First-principles data

Within RPA@PBEsol, tetragonal YMn2SnSi (space group I4mm) (remark: not the ground state; doubtful: it includes the strain energy of another functional's geometry) is found to have a formation energy from the elements of -0.4 eV atom⁻¹.
Within PET-OMat-S (machine-learned potential), orthorhombic Cu2TiSeTe2 (space group Cmc2_1) (uniaxial strain ε = -1% along [010]) is found to have an average volume per atom of 21 Å3/atom.
cubic HfTa3 (space group Fm-3m) was studied in SevenNet-l3i5 (machine-learned potential), where its average volume per atom equals 19 Å3/atom.
YRh2GaSi (space group P4/nmm) was studied in PBEsol, where its lowest zone-center optical phonon frequency (negative if imaginary) equals 70.45 cm-1.
A 2D slab of GeSb2Te4 (+2% uniaxial strain along the shortest lattice vector, other dimensions fixed) was studied in HSE06@PBE, where its computed bandgap equals 0.6 eV.
ScAuCd (space group P4/mmm) was studied in WC, where its N(E) within ~0.2 eV of EF equals 0.518 states/eV per atom.
monoclinic NiPS3 (space group C2/m) (+3% [100] uniaxial strain, lateral dimensions fixed) was studied in LDA, where its total magnetic moment per atom equals 0.0 μB/atom.
Within N12-SX, triclinic Be2Ge2PSbAs2 (space group P1) (P1-type order, 58% pairs of dissimilar atoms) is found to have a computed bandgap of 0.5 eV.
orthorhombic Ga5AlP2As4 (space group Pmm2) (under +3.6% shear between [010] and [001]) was studied in optB88-vdW, where its reciprocal of the direction-averaged inverse hole effective mass equals 0.147 m_0.
Within TASK, Rb4IrS4 (space group C2/m) (remark: not the ground state) is found to have a total magnetic moment per atom of 0.3 μB/atom.
Within PBEsol, orthorhombic Pb2CdSnTe4 (space group Cmmm) (remark: without LO-TO splitting) is found to have a highest optical phonon frequency at Γ of 120 cm-1.
Within LDA, a sheet of SnS2 is found to have an average two-dimensional elastic modulus E2D of 73.43 N/m.